First-principles data

[rev-vdW-DF2] (111) facet of NiSi, Ni/Si-terminated, with adsorbed Ni atoms, 1.16 nm² cell (remark: the surface itself rearranges; lies above a mixture of thinner and denser layers in rev-vdW-DF2; may be far too high, as forms that rebuild the surface were set aside): work function Φ at 13.0 nm⁻² = 5.01 eV, mean net charge per adsorbate from Bader analysis, coverage 13.0 per nm² = -0.28 e
[r2SCAN meta-GGA] low-density a-InGaZnO4 (ρ = 4.75 g/cm³), O atom (bonded to 2 Ga and 2 Zn; 3.71 Å from the defect) at interstitial H (charge -1; as a hydroxyl; nearest metals Ga at 2.4 Å, In at 2.5 Å, In at 2.6 Å, In at 2.8 Å and Ga at 3.0 Å) (remark: not checked against measurements; a learned potential made the glass; it may ionize in a larger cell; metals trap two of the electrons, and in HSE06 such forms are almost never as stable as charge +1; without the cell's charged background, about 0.2 eV higher per unit of positive charge; with the core hole its sign may differ): O 1s binding energy shift in the initial-state approximation, relative to the O mean in the pristine film = -0.04 eV, defect-induced initial-state shift in the O 1s binding energy of the same atom = -0.10 eV
[DD-r²SCAN] theta-Al2O3 in C2/m, Si on Al's site, in its lowest form at each charge (remark: not checked against measurements): lowest diagonal component of the elastic dipole tensor in its principal axes, for charge state -1 and a Fermi level at the valence band edge (positive if it swells the crystal) = -3.8 eV, middle principal elastic dipole moment at charge -1, Fermi level at VBM (sign convention: positive expands the crystal) = 5.6 eV, maximum eigenvalue of the elastic dipole tensor P_ij for q = -1 and E_F = E_VBM (positive = expansive) = 11.9 eV
[DD-r²SCAN] wurtzite GaN, vacancy–As complex (V_N–As_N), in its lowest form at each charge (remark: not checked against measurements): lowest diagonal component of the elastic dipole tensor in its principal axes, for charge state +1 and a Fermi level at the valence band edge (positive if it swells the crystal) = 16.2 eV, middle principal elastic dipole moment at charge +1, Fermi level at VBM (sign convention: positive expands the crystal) = 22.5 eV, maximum eigenvalue of the elastic dipole tensor P_ij for q = +1 and E_F = E_VBM (positive = expansive) = 23.5 eV
[PBE0-D3(BJ) on r²SCAN+rVV10 geometries] a-SiBCN (8 at.% H, Si28B24N54C8H10 supercell), reaction Si-N + H2O → Si-OH + H-N of one molecule with one Si-N bond, at one 1.71 Å bond picked as typical, with the attacked Si bonded to 3 N and 1 C, and the leaving N to 1 H and 2 Si at angles of 114° and 128° to the bond (remark: the glass is a bond-switching model; this glass's gap and easiest reactions may be those of defects; the attacked bond doesn't fully break): calculated E_g (Γ point, TS) = 3.85 eV, calculated band gap E_g of the simulation cell (Γ point, product) = 3.80 eV
[r2SCAN meta-GGA] magnesium and hafnium co-doped Al0.67Sc0.33N, hexagonal BN-like polymorph with planarity enforced, 2.08% and 2.08% of cation sites respectively, stress-free, one quasi-random Al30Sc16HfMgN48 cell (remark: not checked against measurements): total energy relative to the wurtzite structure = 72.9 meV per formula unit
[ωB97M-V//ωB97X-D3(BJ)] gaseous Hf(NMe2)2(OMe), name: bis(dimethylamido)(methoxo)hafnium: hafnium 5d content of the orbital containing the added electron in the relaxed negative ion = 43 %, hafnium 6s content of the orbital containing the added electron in the relaxed negative ion = 42 %, share of the attached electron's orbital in the relaxed anion not accounted for by the isolated atoms' occupied shells = 8 %, rms radius of the anion orbital holding the extra electron after geometry relaxation = 2.5 Å
[transition-state theory on optB88-vdW//r²SCAN+rVV10] Pt (111), bare, reaction Si(nPr)(OMe)3 → Si(nPr)(OMe)2* + OMe* (Si(nPr)(OMe)3 = trimethoxy(propyl)silane), 1.07 nm² cell, gas at 10 Pa (remark: r2SCAN+rVV10 missed its lab check on sticking probabilities; its electronic state is in doubt; the product can fall back, so it assumes a further step that takes 1 s): lg(r_net / s⁻¹) per site, competing pathways excluded, T = 150 °C = -10.7, lg(r_net / s⁻¹) per site, competing pathways excluded, T = 250 °C = -11.8, lg(r_net / s⁻¹) per site, competing pathways excluded, T = 350 °C = -12.5, lg(r_net / s⁻¹) per site, competing pathways excluded, T = 450 °C = -13.0